Computed values

When Y substituting for W in hP12-WB2 [P63/mmc] (25% Y) is calculated with HISS, the density of states within about 0.4 eV of the Fermi level is 0.205 states/eV per atom. We ran r²SCAN on Mg$_3$Sc$_3$Rh$_2$ [P$\bar{6}$2m, hexagonal] and found that its density of states within about 0.4 eV of the Fermi level is 0.691 states/eV per atom. When D019 Ti$_3$Sn [P6$_3$/mmc, hexagonal] is calculated with r²SCAN+SOC, the density of states within about 0.4 eV of the Fermi level is 1.109 states/eV per atom. When Al substituting for B in W2NiB2 [Immm] (1 in 14) is calculated with PBEsol, the density of states within about 0.4 eV of the Fermi level is 0.328 states/eV per atom. When a neutral Mg vacancy (site 2 of 5) in Mg14AgIn [P4/mmm] (32-atom cell) is calculated with PBEsol, the density of states within about 0.4 eV of the Fermi level is 0.440 states/eV per atom. We ran HSE06 on a neutral vacancy on the Ti sublattice (V$_{\mathrm{Ti}}$) in YTi$_2$Al$_4$ [I4/mmm, tetragonal] (28 atoms/cell) and found that its density of states within about 0.4 eV of the Fermi level is 0.619 states/eV per atom. When Mg$_2$YPd$_4$Al [R$\bar{3}$m, rhombohedral] is calculated with optB86b-vdW, the density of states within about 0.4 eV of the Fermi level is 0.401 states/eV per atom. When a neutral Ti vacancy (next to 10 Al and 2 Ti) in Ti3TaPt2Al6 [Imm2] (24-atom cell) is calculated with HSE06 (remark: doubtful: the average over energy may be far from the value at the Fermi level itself, and can even change the other way), the density of states within about 0.4 eV of the Fermi level is 0.483 states/eV per atom.